silicon (100)-(2×1) with a single fluorine on each dimer atom, etch step (*Si)SiF3 + HF(g) → *SiH + SiF4(g) (HF breaking the last Si-Si back bond; once the site has reacted with 2 F2), 1.18 nm² cell by ωB97M-V//r²SCAN+rVV10 with a CCSD(T) cluster correction (remark: r2SCAN+rVV10 missed its lab check on barriers) -> activation barrier (from the adsorbed state) 1.81 eV, transition-state energy (relative to the separated reactants) 1.57 eV, reverse barrier (from the adsorbed products) 3.53 eV, overall barrier (largest rise from any state to a later one, desorption included) 1.81 eV
α-cristobalite SiO₂(101) with 4.9 single Si-OH groups per nm², reaction O-H* + SiMe2(NMe2)2 → O-SiMe(NMe2)2* + CH4 (first ligand exchange), 1.63 nm² cell by HSE06-D3(BJ)//r²SCAN+rVV10 (remark: r2SCAN+rVV10 missed its lab check on barriers) -> activation barrier (from the adsorbed state) 2.13 eV, transition-state energy (relative to the separated reactants) 1.14 eV, reverse barrier (from the adsorbed products) 3.28 eV, overall barrier (largest rise from any state to a later one, desorption included) 2.13 eV